DFT results

Within transition-state theory on HSE06-D3(BJ)//r2SCAN+rVV10, the reaction C2H5S2* → C2H4S + S* + H* at a full inhibitor layer of 1,2-ethanedithiol (bound by ethanedithiol + OH* → C2H5S2* + H2O; 3.3 per nm²) on amorphous HfO2 film surface with an areal OH density of 6.7/nm² (1.19 nm² supercell) (remark: r2SCAN+rVV10 missed its lab check on layers' densities and losses; one patch of a glass that a learned potential made; the loss may only thin the layer; with estimated vibrations) is found to have a lg(r_net / s⁻¹) per site, competing pathways excluded, T = 150 °C of -12.3, a lg(r_net / s⁻¹) per site, competing pathways excluded, T = 250 °C of -7.3, a lg(r_net / s⁻¹) per site, competing pathways excluded, T = 350 °C of -3.9 and a lg(r_net / s⁻¹) per site, competing pathways excluded, T = 450 °C of -1.5.
Within transition-state theory on optB88-vdW//r2SCAN+rVV10, the reaction Ru(EtCp)2 → C14H17Ru* + H* (by C-H scission; Ru(EtCp)2 = bis(ethylcyclopentadienyl)ruthenium) at a full inhibitor layer of (diethylamino)trimethylsilane (bound by SiMe3(NEt2) → SiC7H18N* + ½ H2; 1.9 per nm²), less one molecule per cell, on clean Ru(0001) surface (in-plane cell area 1.57 nm², pressure of the gas 10 Pa) (remark: not checked against measurements; an unconfirmed saddle; assumes that the H is carried off; the inhibitors move aside, over an unknown barrier; with estimated vibrations) is found to have a lg(r_net / s⁻¹) per site, competing pathways excluded, T = 150 °C of 1.5, a lg(r_net / s⁻¹) per site, competing pathways excluded, T = 250 °C of 3.6 and a lg(r_net / s⁻¹) per site, competing pathways excluded, T = 350 °C of 4.1.
Within rev-vdW-DF2//r2SCAN+rVV10, the reaction [C4H9S]* + SiH(NMe2)3 → NMe2* + [C4H9S]SiH(NMe2)2 (SiH(NMe2)3 = tris(dimethylamino)silane) at a full inhibitor layer of butanethiol (bound by BuSH → C4H9S* + ½ H2; 6.1 per nm²) on clean W(110) surface (1.48 nm² supercell) (remark: not checked against measurements; from a constrained structure, not a true saddle) is found to have a saddle-point energy relative to the isolated reactants of 9.59 eV and an activation barrier relative to the adsorbed state of 10.00 eV.
Within r2SCAN+rVV10, Mo(CO)6 adsorbed on a full inhibitor layer of (dimethylamino)dimethyl(octyl)silane (bound by SiMe2(nOct)(NMe2) → SiC12H28N* + ½ H2; 1.1 per nm²) on bare TiN(100) (1.78 nm² cell) (remark: not checked against measurements) is found to have a molecular adsorption energy (negative if bound) of -1.20 eV.
H2O adsorbed on a full inhibitor layer of butanal (bound by butanal → C4H7O* + ½ H2; 5.4 per nm²) on bare Pt(111) (1.67 nm² cell) was studied in r2SCAN+rVV10 (remark: this method missed its lab check on layers' densities and losses), where its molecular adsorption energy (negative if bound) equals -0.24 eV.
The reaction O-H* + Mo(MeCp)(CO)2(NO) → O-Mo(CO)2(NO)* + MeCpH (Mo(MeCp)(CO)2(NO) = dicarbonyl(methylcyclopentadienyl)(nitrosyl)molybdenum) at a full inhibitor layer of acetic acid (bound by AcOH + OH* → C2H3O2* + H2O; 3.4 per nm²), less one molecule per cell, on amorphous SiO2 with 4.1 OH per nm² (1.45 nm² cell) was studied in r2SCAN+rVV10 (remark: not checked against measurements; one patch of a glass that a learned potential made; the slab has a lower form), where its energy of the adsorbed products relative to the separated reactants equals -0.30 eV and its energy of the separated products relative to the separated reactants equals 0.12 eV.
H2 adsorbed on amorphous WO3 with 4.1 OH per nm² (a model of tungsten's native oxide), carrying the product of O-H* + RuCpEt(CO)2 → O-Ru(C5H5)(CO)2* + C2H6 (1.46 nm² cell) was studied in r2SCAN+rVV10 (remark: not checked against measurements; one patch of a glass that a learned potential made; the precursor's own reaction is doubtful), where its molecular adsorption energy (negative if bound) equals -0.10 eV.
Within rev-vdW-DF2//r2SCAN+rVV10, the reaction O-H* + InCp → O-In* + CpH (InCp = (cyclopentadienyl)indium) at a full inhibitor layer of aniline (bound by aniline + OH* → C6H6N* + H2O; 4.5 per nm²), less one molecule per cell, on amorphous Al2O3 film surface with an areal OH density of 7.2/nm² (1.11 nm² supercell) (remark: not checked against measurements; one patch of a glass that a learned potential made; the slab has a lower form) is found to have a saddle-point energy relative to the isolated reactants of 0.59 eV, an activation barrier relative to the adsorbed state of 0.98 eV, a transition-state energy difference between the inhibited and uninhibited surfaces (inhibited − uninhibited, each at its best site) of 0.63 eV, an energy of the adsorbed products relative to the separated reactants of -0.72 eV and an energy of the separated products relative to the separated reactants of -0.38 eV.
Within r2SCAN+rVV10, the reaction C7H15F3NSi* → CH2* + C6H13F3NSi* at a full inhibitor layer of (dimethylamino)dimethyl(3,3,3-trifluoropropyl)silane (bound by SiMe2(C2H4CF3)(NMe2) → SiC7H15NF3* + ½ H2; 2.0 per nm²) on clean Mo(110) surface (1.54 nm² supercell) (remark: this method missed its lab check on layers' densities and losses; the products may lie far above their lowest places; the reference surface relaxed to a lower form) is found to have a reaction energy before product desorption of -0.35 eV.
The reaction C12H28NSi* + H2O → SiMe2(nOct)(NMe2) + OH* at a full inhibitor layer of (dimethylamino)dimethyl(octyl)silane (bound by SiMe2(nOct)(NMe2) → SiC12H28N* + ½ H2; 1.3 per nm²) on clean Cu(111) surface (1.48 nm² supercell) was studied in r2SCAN+rVV10 (remark: crowded by its periodic images), where its dTS(H–C) of the bond formed in the reaction equals 1.39 Å, its O–H separation at the saddle point for the bond that breaks equals 1.25 Å, its smallest of the 3 scissile carbon–copper bond distances at the transition state equals 2.35 Å, its longest carbon–copper distance in the transition state among the 3 such bonds broken in the reaction equals 3.11 Å, its N–Cu separation at the saddle point for the bond that breaks equals 2.29 Å and its minimum possible magnitude of the transition state's imaginary frequency equals 1303 cm⁻¹.
MoCl5 adsorbed on a full inhibitor layer of bis(dimethylamino)dimethylsilane (bound by SiMe2(NMe2)2 + H* → SiC4H12N* + C2H7N; 2.0 per nm²) on OH-terminated a-MoO3 (4.1 OH/nm²) as a model for molybdenum native oxide (in-plane cell area 1.46 nm², pressure of the gas 10 Pa) was studied in transition-state theory on HSE06-D3(BJ)//r2SCAN+rVV10 (remark: not checked against measurements; a structure isn't fully relaxed; one patch of a glass that a learned potential made; with estimated vibrations), where its log10 θeq of the intact molecule at 400 °C, neglecting reactions equals -8.4.
The reaction [C4H12NSi]* + Ru(EtCp)2 → EtCp* + [C4H12NSi]Ru(EtCp)* (Ru(EtCp)2 = bis(ethylcyclopentadienyl)ruthenium) at a full inhibitor layer of bis(dimethylamino)dimethylsilane (bound by SiMe2(NMe2)2 + H* → SiC4H12N* + C2H7N; 1.9 per nm²), less one molecule per cell, on amorphous-like RuO2 layer on Ru(0001) with 3.8 surface OH per nm² (modelling Ru's native oxide) (1.57 nm² supercell) was studied in r2SCAN+rVV10 (remark: not checked against measurements; a structure isn't fully relaxed; from a constrained structure, not a true saddle; its electronic state is in doubt; one patch of a glass that a learned potential made), where its activation barrier relative to the adsorbed state equals 5.09 eV.